Simulation summary

amorphous Al2O3 film on amorphous InGa3Zn2O8, Al atom (bonded to 4 O at 1.73 to 1.86 Å; 1.9 Å from the defect's centre; 0.2 Å into the amorphous InGa3Zn2O8 from the interface) at N on O's site with added H (charge +4; spin moment 2 μB; 0.4 Å into the amorphous InGa3Zn2O8 from the interface) in a stack; r2SCAN ΔSCF on HSE06 geometries (remark: atoms' shifts narrowly missed their lab check; one small model of the interface; the mean of any spin-split line; includes a wider rearrangement of the stack; an unsure alignment; the frozen core made Al's shifts 12% off in test molecules); Al 2p chemical shift relative to the same atom in the absence of the defect: 0.22 eV